{"compound": "hexagonal SrCu3Si2", "space_group": "P63/mmc", "system": "Si-site As (AsSi), 1 in every 12 substituted", "method": "r2SCAN+rVV10", "electronic DOS in a window of about ±0.4 eV centered on the Fermi energy [states/eV per atom]": 0.362}
{"compound": "tetragonal LaTiSb2", "space_group": "P4/nmm", "system": "neutral La vacancy (VLa), 32-atom simulation cell", "method": "HSE06", "electronic DOS in a window of about ±0.4 eV centered on the Fermi energy [states/eV per atom]": 0.524}